Computed values

compound  space group  system  theory  remark  result
pristine Mo(110)  -  C atom (bonded to 3 H and N; one of 8 alike) of intact adsorbed Ti(NMe2)4, adsorbed at an areal density of 0.89/nm²  r2SCAN ΔSCF on r2SCAN+rVV10 geometries  not checked against measurements  initial-state part of the C 1s shift (relative to C bonded to 3 H and N in gaseous Ti(NMe2)4, a mean over 8 such atoms, after adding the adsorbate-free surface's work function) 1.69 eV
4H-silicon carbide  P6₃mc  complex formed by a Cl-for-C substitution and a C-on-Si antisite, 4H polytype, charge +3, on the Si site with 4 C at 1.88 to 1.89 Å and the C site with 4 Si at 1.88 to 1.90 Å, atom: C with 3 C at 1.52 to 1.53 Å, part of the defect  r2SCAN ΔSCF  such values missed their lab check  initial-state contribution to the C 1s core-level shift relative to the average over C sites in the perfect crystal 5.07 eV
Ir(111) with a quarter monolayer of O adsorbed at fcc hollows in a (2×2) pattern  -  C atom (bonded to 3 H and Al; one of 2 alike) of intact adsorbed AlMe2(OiPr), adsorbed at an areal density of 0.98/nm²  r2SCAN ΔSCF on r2SCAN+rVV10 geometries  not checked against measurements; at best metastable, as a reacted form is lower  initial-state part of the C 1s shift (relative to C bonded to 3 H and Al in gaseous AlMe2(OiPr), after adding the adsorbate-free surface's work function) 0.16 eV
aminated monoclinic HfO2(001), with 3.8 bridging NH2 and 3.8 bridging OH per nm²  -  C atom (bonded to H and 2 C; one of 3 alike) of intact adsorbed pyridine, coverage 0.95 per nm²  r2SCAN ΔSCF on r2SCAN+rVV10 geometries  not checked against measurements; the surface is metastable, as it has a lower form  initial-state part of the C 1s shift (relative to C bonded to H and 2 C in gaseous pyridine, a mean over 3 such atoms) 0.63 eV
pristine hexagonal La₂O₃(0001)  -  C atom (bonded to O and Mo, and to La of the surface) of intact adsorbed Mo(CO)6, adsorbed at an areal density of 0.83/nm²  r2SCAN ΔSCF on r2SCAN+rVV10 geometries  not checked against measurements; a bond of the surface opens  initial-state part of the C 1s shift (relative to C bonded to O and Mo in gaseous hexacarbonylmolybdenum) -1.02 eV
clean Cu₂O(111)  -  C atom (in C11H19O2; bonded to H and 2 C) of reacted 2,2,6,6-tetramethyl-3,5-heptanedione (enol) (split into C11H19O2 (on Cu) and H (on O)), adsorbed at an areal density of 0.81/nm²  r2SCAN ΔSCF on r2SCAN+rVV10 geometries  not checked against measurements; another termination may be more stable; the surface is metastable, as it has a lower form; includes a rearrangement of the slab; other products may be lower  initial-state part of the C 1s shift (relative to C bonded to H and 2 C in gaseous Hthd) 1.01 eV
SiO₂ on (11̄00)-oriented SiC (4H polytype)  -  C atom (bonded to 1 C at 1.51 Å and 3 Si at 1.94 to 1.98 Å; bonded to the added C; 1.1 Å into the 4H-SiC from the interface) at interstitial C (charge +1; spin moment 1 μB; 0.9 Å into the 4H-SiC from the interface) in a stack  PBEsol ΔSCF on HSE06 geometries  atoms' shifts narrowly missed their lab check; one small model of the interface; includes a wider rearrangement of the stack; atoms move off their sites  initial-state contribution to the C 1s core-level shift relative to the mean line position inside defect-free 4H-SiC 1.56 eV; core-hole relaxation contribution to the C 1s chemical shift vs. the defect-free 4H-SiC interior average -0.04 eV
bare GaAs(110)  -  C atom (bonded to 3 F and C; C-F 1.33 to 1.36 Å, C-C 1.53 Å) of intact adsorbed hexafluoroacetylacetone (enol), coverage 0.74 per nm²  r2SCAN ΔSCF on r2SCAN+rVV10 geometries  not checked against measurements  initial-state part of the C 1s shift (relative to C bonded to 3 F and C in gaseous Hhfac, 1.34, 1.34, 1.34 and 1.52 Å from its heavy neighbours) -0.50 eV
α-cristobalite SiO₂(101) with 4.9 Q³ silanols/nm²  -  C atom (in C9H17HfN2O3; bonded to H and 2 C; C-C 1.34 to 1.49 Å) of the adsorbed product of the step O-Hf(C5H5)(NMe2)2* + O3 → O-Hf(NMe2)2(C5H5O3)* (earlier: HfCp(NMe2)3 binds at O-H and loses NMe2 as HNMe2), adsorbed at an areal density of 0.61/nm²  r2SCAN ΔSCF on r2SCAN+rVV10 geometries  not checked against measurements; the product may have lower forms  initial-state part of the C 1s shift (relative to C bonded to H, 2 C and Hf in gaseous HfCp(NMe2)3) -0.08 eV
(0001) face of beta-Si₃N₄ bearing 6.0 NH₂ and 6.0 NH species per square nanometre  -  C atom (in a molecule with no bond to the surface; bonded to H and 2 C; one of 5 alike) of intact adsorbed SiPh(OMe)3, adsorbed at an areal density of 0.67/nm²  r2SCAN ΔSCF on r2SCAN+rVV10 geometries  not checked against measurements  initial-state part of the C 1s shift (relative to C bonded to H and 2 C in gaseous SiPh(OMe)3, a mean over 5 such atoms) 0.02 eV
Ru(0001) fully covered with fcc-site H  -  C atom (in C8H22N2Si; bonded to 3 C and N; C-C 1.52 to 1.53 Å, C-N 1.54 Å) of reacted SiH2(NHtBu)2 (turned into C8H23N2Si (with H from the slab, on Ru)), adsorbed at an areal density of 0.63/nm²  r2SCAN ΔSCF on r2SCAN+rVV10 geometries  not checked against measurements; other products may be lower  initial-state part of the C 1s shift (relative to C bonded to N and 3 C in gaseous SiH2(NHtBu)2, after adding the adsorbate-free surface's work function) 2.43 eV